[r²SCAN] SnPb5Si4Ge2 (Cm): E_f = 0.26 eV/atom